First-principles data

near-interfacial V_O in an amorphous Al2O3/InGaZn4O7 bilayer, both layers amorphous, 0.1 Å deep in a-Al2O3, measured from interface 1
functional: HISS
remark: one site in one model; a nearby site is lower; a lower state of another sort isn't counted; a lower structure may be missing; the same calculation in HSE06 missed its lab check
(+2/0) charge transition level above the VBM of amorphous InGaZn4O7: 3.31 eV

Ga_Hf near the a-HfO2/a-InGaZn4O7 interface, 6.1 Å from interface 1 in a-HfO2, coordinated by 7 O
functional: HSE
remark: one site in one model; a metastable level; includes a wider rearrangement of the stack; this method missed its lab check
(+1/0) charge transition level above the VBM of amorphous InGaZn4O7: 2.09 eV
trap level (+1/0) below EC of a-InGaZn4O7: 0.39 eV
(+1/0) charge transition level above the VBM of amorphous HfO2: 1.97 eV
trap level (+1/0) below EC of a-HfO2: 3.59 eV